Calculated properties

HSE predicts that Sn substituting for Si in ZrCo3Si2 (P6/mmm) (1 in 12) has a substitution energy E_sub of 2.75 eV.
HSE gives Sc_Cu in chalcopyrite CuGaS₂ (1 in 10) (remark: doubtful: it includes the strain energy of another functional's geometry) a substitution energy E_sub of 0.49 eV.
r2SCAN+rVV10 predicts that Pb substituting for Hg in beta-HgS (F-43m) (1 in 16) has a substitution energy E_sub of -0.23 eV.
r2SCAN+SOC gives Ag_Pd (site 1 of 3) in La₂Pd₄As₃P (P4̄m2) (1 in 16) a substitution energy E_sub of 0.93 eV.
PET-OMat-S (machine-learned potential) predicts that Fe_Ti in NiAs-type TiS (1 in 18) has a substitution energy E_sub of 2.43 eV.
r²SCAN gives Mo_V in V₄AlSe₈ (F4̄3m) (1 in 8) (remark: doubtful: the cells may be in different spin or electronic states, so their differences needn't come from the stated change) a substitution energy E_sub of 0.42 eV.
HSE predicts that Ag substituting for Cu in HCuOF (P21/c) (1 in 8) has a substitution energy E_sub of 2.09 eV.
HSE gives Pd_Ta in cubic perovskite KTaO₃ (1 in 7) (remark: doubtful: it includes the strain energy of another functional's geometry) a substitution energy E_sub of 12.42 eV.
HSE gives Ga_B in LiBC₄N₄ (P4̄3m) (1 in 4) (remark: doubtful: it includes the strain energy of another functional's geometry) a substitution energy E_sub of 1.14 eV.
HSE predicts that Re_Mo in beta-MoB₂ (R3̄m) (1 in 8) has a substitution energy E_sub of 0.61 eV.
GGA-PBEsol predicts that Pt_Ag in Ag₂Cu₃Al₈ (Cmmm) (1 in 4) has a substitution energy E_sub of -2.67 eV.
vdW-DF3-opt1 predicts that Cd_In in CuInBrI₃ (P1) (1 in 5) (remark: doubtful: it includes the strain energy of another functional's geometry) has a substitution energy E_sub of 0.54 eV.